1. rhombohedral Zn5Co19O32 (space group #160): HSE06 sizes of the largest moments within atomic spheres (Co) 2.48 μB
2. LaMnO3 (space group P4/mbm): r2SCAN+U magnetisation 0.78 T, spin polarisation at Fermi level 100 %
3. tetragonal Sc4MgZn (space group #123): r2SCAN quadrupole coupling size (Zn) 2.90 MHz, highest NQR line (Zn) 0.870 MHz
4. C7H7CuINO2 (space group P21/c): HSE06 calculated least direct gap 1.97 eV, calculated band gap with spin-orbit coupling 1.91 eV, calculated least direct gap with spin-orbit coupling 1.91 eV
5. hexagonal ScAgSn (space group #186): r2SCAN electrons per atom (filled shells, Sn 5p) 3.5, band centre from the Fermi level (filled shells, Sn 5p) -2.86 eV
6. trigonal HfTaMoO6 (space group #163): HSE06 calculated least direct gap 3.09 eV
7. NaSr3CoO6 (space group R-3c): HSE06 sizes of the largest moments within atomic spheres (Co) 1.90 μB
8. tetragonal MgPdIn4 (space group #140): r2SCAN interband ε2 (3 eV) 11, interband ε2 (5 eV) 3.5